formula  symmetry  case  theory  result
CuNiCr4Se8  F-43m  neutral Cu vacancy, Cu-rich  DFT (r2SCAN)  unrelaxed formation energy E_f 1.04 eV; Δμ_tot -0.6 μB
BaAu2P4  Fddd  neutral V_P defect, P-rich  DFT (r2SCAN)  unrelaxed formation energy E_f 2.80 eV
cubic Y2O3  Ia-3  neutral O vacancy, O-rich  DFT (r2SCAN)  unrelaxed formation energy E_f 7.12 eV; Δμ_tot 0.0 μB
Tm2Pt  Pnma  neutral Tm vacancy, site 4c at 0.01 0.25 0.17, Tm-rich  DFT (r2SCAN)  unrelaxed formation energy E_f 2.93 eV; change in total magnetization ΔM (4f moments not counted) 0.0 μB
CsCl-type LaMg  -  neutral V_Mg defect, Mg-rich  DFT (r2SCAN)  unrelaxed formation energy E_f 1.33 eV
CrB-type calcium monosilicide  Cmcm  neutral V_Ca defect, Ca-rich  DFT (r2SCAN)  unrelaxed formation energy E_f 2.34 eV
MoCr2MnAl2  P4mm  neutral V_Mo defect, Mo-rich  DFT (r2SCAN)  unrelaxed formation energy E_f 1.56 eV; Δμ_tot 2 μB
LaIrO5  P-1  neutral O vacancy, site 2i at 0.26 0.71 0.96, O-rich  DFT (r2SCAN)  unrelaxed formation energy E_f 2.25 eV; Δμ_tot 1.4 μB